With PBEsol ΔSCF on HSE06 geometries, we obtain for a Si atom (bonded to 4 Si at 2.31 to 2.35 Å; 4.0 Å from the defect's centre; 4.2 Å into the Si from the interface) at a Si vacancy (charge -1; spin moment 1 μB; 0.9 Å into the Si from the interface) in a stack of SiO2 on Si(111) (remark: atoms' shifts narrowly missed their lab check; one small model of the interface; the mean of any spin-split line; the carrier is trapped on other atoms nearby; the frozen core made Si's shifts 12% too large in test molecules; not converged with the cell's size) a Si 2p BE shift (zero at the mean line inside defect-free Si) of -0.49 eV.
With PBEsol ΔSCF on HSE06 geometries, we obtain for a Si atom (bonded to 4 C at 1.87 to 1.96 Å; 2.5 Å from the defect's centre; 0.7 Å into the 4H-SiC from the interface at the Si face (0001) of 4H-SiC) at interstitial H (charge +1; 1.1 Å into the amorphous SiO2 from the interface at the Si face (0001) of 4H-SiC) in a stack of nitrided SiO2 on the (0001) and (000-1) faces of 4H-SiC (remark: atoms' shifts narrowly missed their lab check; one small model of the interface; the frozen core made Si's shifts 12% too large in test molecules) a Si 2p CLS vs. the same atom with the defect absent of 0.60 eV, an initial-state component of the Si 2p CLS vs. the same atom in the defect-free cell of 0.59 eV and a ΔEB^final(Si 2p), screening term only, vs. the same atom without the defect of 0.01 eV.